{"compound": "perovskite superlattice with SrTiO3 and BaTiO3 layered parallel to the (001) plane", "system": "1 and 3 cation planes in turn, stress-free, space group Cm, pseudocubic axes a ≤ b", "method": "LDA", "remark": "the same calculation in r2SCAN+rVV10 missed its lab check; the cell is polar, so this may be a frozen ferroelectric's response; omits the quantum motion that keeps real SrTiO3 non-polar", "soft-mode wavenumber along a [cm-1]": 104, "soft-mode frequency (E ∥ b) [cm-1]": 104, "soft-mode frequency (E ∥ c) [cm-1]": 119, "a-axis soft-mode contribution normalized to the a-axis ionic dielectric constant": 0.11, "fractional soft-mode contribution to ε_ion along b": 0.11, "fraction of the c-axis ionic permittivity due to the soft mode": 0.32}
{"compound": "CpH adsorbed on Si-terminated IrSi(011) (axes b < a < c)", "method": "optB88-vdW//rev-vdW-DF2", "remark": "the same calculation in rev-vdW-DF2 missed its lab check", "chemisorption or physisorption energy (negative if bound) [eV]": -1.73, "E_f (vs. CH4(g), H2(g)) [eV]": 4.24}